low-density amorphous structure of InGaZnO4 at 4.75 grams per cubic centimetre, O atom (bonded to 1 In, 1 Ga and 1 Zn; 3.70 Å from the defect) at an O vacancy (charge 0; the missing O was bonded to 3 In; nearest metals In at 1.8 Å, In at 1.9 Å, In at 2.3 Å, Ga at 3.2 Å and Zn at 3.6 Å); LAK on r²SCAN geometries (remark: such values missed their lab check; a learned potential made the glass); quadrupole coupling C_Q of ¹⁷O 3.55 MHz
a-In–Ga–Zn–O with cation ratio In:Ga:Zn = 4:1:1, O atom (bonded to 4 In; 3.60 Å from the defect) at an O vacancy (charge +2; the missing O was bonded to 2 In and 1 Ga; nearest metals In at 2.1 Å, In at 2.2 Å, Ga at 2.2 Å, In at 3.2 Å and In at 3.9 Å); r2SCAN (remark: such values missed their lab check; a learned potential made the glass); quadrupole coupling C_Q of ¹⁷O -2.09 MHz; field-gradient asymmetry η 0.56
amorphous In-Zn-O with In:Zn = 1:2, O atom (bonded to 2 In and 2 Zn; 2.79 Å from the defect) at interstitial H (charge +1; as a hydroxyl; nearest metals Zn at 2.3 Å, In at 2.6 Å, In at 2.8 Å, In at 2.9 Å and Zn at 3.2 Å); r2SCAN (remark: such values missed their lab check; a learned potential made the glass); quadrupole coupling C_Q of ¹⁷O 2.55 MHz; field-gradient asymmetry η 0.48
amorphous In2O3 (a-In2O3), O atom (bonded to 4 In at 2.11 to 2.35 Å), defect-free, quenched sample 4; r2SCAN (remark: such values missed their lab check; a learned potential made the glass); quadrupole coupling C_Q of ¹⁷O 3.12 MHz; field-gradient asymmetry η 0.62
a-In–Ga–Zn–O with cation ratio In:Ga:Zn = 3:2:1, O atom (bonded to 1 In, 2 Ga and 1 Zn; to 1 In and 2 Ga without the defect; 3.03 Å from the defect) at an O vacancy holding two H (charge +2; as one H on metal and a hydroxyl; the missing O was bonded to 2 In and 1 Zn; nearest metals In at 1.9 Å, Zn at 2.3 Å, In at 2.6 Å, Ga at 2.9 Å and Ga at 3.3 Å); r2SCAN (remark: such values missed their lab check; a learned potential made the glass); quadrupole coupling C_Q of ¹⁷O 2.67 MHz; field-gradient asymmetry η 0.36
amorphous In-Zn-O with In:Zn = 1:3, O atom (bonded to 4 Zn; 3.42 Å from the defect) at an O vacancy holding one H (charge +1; as H on metal; the missing O was bonded to 1 In and 3 Zn; nearest metals Zn at 1.9 Å, In at 2.1 Å, Zn at 2.3 Å, Zn at 2.8 Å and Zn at 3.2 Å); LAK on r²SCAN geometries (remark: such values missed their lab check; a learned potential made the glass); quadrupole coupling C_Q of ¹⁷O 3.32 MHz
amorphous In-Ga-Zn oxide (In:Ga:Zn = 3:1:2), O atom (bonded to 3 In at 1.99 to 2.19 Å), defect-free, quenched sample 4; r²SCAN with semicore states (remark: such values missed their lab check; a learned potential made the glass); quadrupole coupling C_Q of ¹⁷O -5.13 MHz
amorphous Ga2O3 (a-Ga2O3), O atom (bonded to 3 Ga; 3.79 Å from the defect) (the lower in coupling of 2 such) at interstitial H (charge -1; as H on metal; nearest metals Ga at 1.6 Å, Ga at 2.0 Å, Ga at 2.7 Å, Ga at 2.8 Å and Ga at 3.2 Å); LAK on r²SCAN geometries (remark: such values missed their lab check; a learned potential made the glass; usually not the lowest form at this charge); quadrupole coupling C_Q of ¹⁷O 4.85 MHz
amorphous In-Ga-O with In:Ga = 1:1, O atom (bonded to 3 Ga; 3.75 Å from the defect) at interstitial H (charge -1; as a hydroxyl; nearest metals Ga at 2.4 Å, Ga at 2.5 Å, Ga at 2.5 Å, Ga at 2.8 Å and In at 2.9 Å); HSE06 on r²SCAN geometries (remark: such values missed their lab check; a learned potential made the glass; it may ionize in a larger cell; metals trap two of the electrons, and in HSE06 such forms are almost never as stable as charge +1; includes a lasting rearrangement of the glass); quadrupole coupling C_Q of ¹⁷O 4.89 MHz
a-In–Ga–Zn–O with cation ratio In:Ga:Zn = 1:4:1, O atom (bonded to 2 Ga and 1 Zn; 2.92 Å from the defect) at an O vacancy (charge 0; the missing O was bonded to 1 In and 2 Ga; nearest metals Ga at 1.3 Å, Ga at 1.7 Å, In at 2.5 Å, Ga at 3.1 Å and Ga at 3.4 Å); LAK on r²SCAN geometries (remark: such values missed their lab check; a learned potential made the glass; the sign means little, as η is near 1); quadrupole coupling C_Q of ¹⁷O -4.25 MHz
amorphous In-Ga-Zn oxide (In:Ga:Zn = 10:1:1), O atom (bonded to 3 In; 4.00 Å from the defect) at an O vacancy holding one H (charge +1; as H on metal; the missing O was bonded to 2 In and 1 Ga; nearest metals Ga at 2.0 Å, In at 2.4 Å, In at 2.7 Å, In at 3.1 Å and In at 3.3 Å); HSE06 on r²SCAN geometries (remark: such values missed their lab check; a learned potential made the glass); quadrupole coupling C_Q of ¹⁷O 3.10 MHz
a-In–Ga–Zn–O with cation ratio In:Ga:Zn = 2:1:1, O atom (bonded to 1 Ga and 2 Zn; 3.35 Å from the defect) at an O vacancy (charge 0; the missing O was bonded to 3 In and 1 Zn; nearest metals Zn at 1.7 Å, In at 1.8 Å, In at 2.2 Å, In at 2.6 Å and Zn at 3.5 Å); r2SCAN (remark: such values missed their lab check; a learned potential made the glass; the sign means little, as η is near 1); quadrupole coupling C_Q of ¹⁷O 3.78 MHz; field-gradient asymmetry η 1
amorphous In-Zn-O with In:Zn = 5:1, O atom (bonded to 3 In and 1 Zn; 3.33 Å from the defect) at interstitial H (charge +1; as a hydroxyl; nearest metals In at 2.6 Å, In at 2.7 Å, In at 2.7 Å, In at 2.8 Å and In at 3.0 Å); r2SCAN (remark: such values missed their lab check; a learned potential made the glass); quadrupole coupling C_Q of ¹⁷O 3.67 MHz; field-gradient asymmetry η 0.45
a-In–Ga–Zn–O with cation ratio In:Ga:Zn = 3:1:1, O atom (bonded to 2 In and 2 Zn; 2.65 Å from the defect) at an O vacancy (charge 0; the missing O was bonded to 2 In and 1 Zn; nearest metals In at 1.7 Å, Zn at 1.8 Å, In at 1.9 Å, In at 3.3 Å and Zn at 3.3 Å); LAK on r²SCAN geometries (remark: such values missed their lab check; a learned potential made the glass; it may ionize in a larger cell; includes a lasting rearrangement of the glass); quadrupole coupling C_Q of ¹⁷O -2.70 MHz
amorphous In-Ga-O with In:Ga = 3:1, O atom (bonded to 4 In; 2.91 Å from the defect) at an O vacancy holding two H (charge +2; as one H on metal and a hydroxyl; the missing O was bonded to 2 In and 2 Ga; nearest metals Ga at 2.0 Å, In at 2.2 Å, Ga at 2.2 Å, In at 2.7 Å and Ga at 3.4 Å); r2SCAN (remark: such values missed their lab check; a learned potential made the glass); quadrupole coupling C_Q of ¹⁷O 1.22 MHz; field-gradient asymmetry η 0.87
amorphous In-Ga-Zn oxide (In:Ga:Zn = 5:1:6), O atom (bonded to 2 In and 2 Zn at 1.96 to 2.24 Å), defect-free, quenched sample 1; HSE06 on r²SCAN geometries (remark: such values missed their lab check; a learned potential made the glass); quadrupole coupling C_Q of ¹⁷O -1.60 MHz
amorphous In-Ga-Zn oxide (In:Ga:Zn = 1:3:2), O atom (bonded to 2 Ga and 1 Zn; 2.83 Å from the defect) at interstitial H (charge -1; as a hydroxyl; nearest metals Ga at 2.4 Å, Zn at 2.5 Å, In at 3.1 Å, Ga at 3.4 Å and Zn at 3.7 Å); HSE06 on r²SCAN geometries (remark: such values missed their lab check; a learned potential made the glass; it may ionize in a larger cell; metals trap two of the electrons, and in HSE06 such forms are almost never as stable as charge +1); quadrupole coupling C_Q of ¹⁷O 5.34 MHz
amorphous In-Ga-Zn oxide (In:Ga:Zn = 4:2:3), O atom (bonded to 2 In and 2 Zn; 3.93 Å from the defect) at interstitial H (charge -1; as a hydroxyl; nearest metals Ga at 2.2 Å, Zn at 2.2 Å, Ga at 2.5 Å, Zn at 2.6 Å and In at 3.1 Å); r2SCAN (remark: such values missed their lab check; a learned potential made the glass; metals trap two of the electrons, and in HSE06 such forms are almost never as stable as charge +1; includes a lasting rearrangement of the glass); quadrupole coupling C_Q of ¹⁷O 2.77 MHz; field-gradient asymmetry η 0.83
a-In–Ga–Zn–O with cation ratio In:Ga:Zn = 1:1:2, O atom (bonded to 2 Ga and 1 Zn at 1.81 to 1.91 Å), defect-free, quenched sample 4; HSE06 on r²SCAN geometries (remark: such values missed their lab check; a learned potential made the glass); quadrupole coupling C_Q of ¹⁷O 6.11 MHz
amorphous In-Zn-O with In:Zn = 1:5, O atom (bonded to 1 In and 3 Zn; 2.47 Å from the defect) at interstitial H (charge +1; as a hydroxyl; nearest metals Zn at 2.4 Å, Zn at 2.4 Å, Zn at 2.6 Å, Zn at 2.7 Å and Zn at 2.7 Å); r2SCAN (remark: such values missed their lab check; a learned potential made the glass); quadrupole coupling C_Q of ¹⁷O 2.98 MHz; field-gradient asymmetry η 0.78
amorphous In-Ga-O with In:Ga = 1:2, O atom (bonded to 1 In and 2 Ga; 3.18 Å from the defect) at an O vacancy (charge +2; the missing O was bonded to 4 Ga; nearest metals Ga at 2.1 Å, Ga at 2.1 Å, Ga at 2.1 Å, Ga at 2.2 Å and Ga at 3.3 Å); r2SCAN (remark: such values missed their lab check; a learned potential made the glass); quadrupole coupling C_Q of ¹⁷O 5.74 MHz; field-gradient asymmetry η 0.13
amorphous In-Ga-Zn oxide (In:Ga:Zn = 1:3:6), O atom (bonded to 1 In, 1 Ga and 1 Zn; 1.54 Å from the defect) at interstitial H (charge +1; as a hydroxyl; nearest metals Zn at 2.2 Å, Zn at 2.4 Å, Zn at 2.4 Å, Ga at 2.6 Å and Zn at 2.8 Å); r2SCAN (remark: such values missed their lab check; a learned potential made the glass; includes a lasting rearrangement of the glass); quadrupole coupling C_Q of ¹⁷O -3.54 MHz; field-gradient asymmetry η 0.89
a-In–Ga–Zn–O with cation ratio In:Ga:Zn = 1:1:4, O atom (bonded to 1 In and 3 Zn at 1.97 to 2.19 Å) (the higher in coupling of 2 such), defect-free, quenched sample 2; r2SCAN (remark: such values missed their lab check; a learned potential made the glass); quadrupole coupling C_Q of ¹⁷O 2.75 MHz; field-gradient asymmetry η 0.52
amorphous In-Ga-O with In:Ga = 2:1, O atom (bonded to 2 In and 1 Ga; 3.45 Å from the defect) at an O vacancy holding one H (charge +1; as H on metal; the missing O was bonded to 3 In and 1 Ga; nearest metals In at 2.1 Å, Ga at 2.1 Å, In at 2.4 Å, In at 2.6 Å and In at 3.3 Å); HSE06 on r²SCAN geometries (remark: such values missed their lab check; a learned potential made the glass); quadrupole coupling C_Q of ¹⁷O 4.85 MHz
a-In–Ga–Zn–O with cation ratio In:Ga:Zn = 2:2:1, O atom (bonded to 2 In and 1 Ga; 3.91 Å from the defect) at interstitial H (charge +1; as a hydroxyl; nearest metals Ga at 2.3 Å, Ga at 2.5 Å, Ga at 2.6 Å, In at 2.7 Å and In at 3.5 Å); HSE06 on r²SCAN geometries (remark: such values missed their lab check; a learned potential made the glass; includes a lasting rearrangement of the glass); quadrupole coupling C_Q of ¹⁷O 5.65 MHz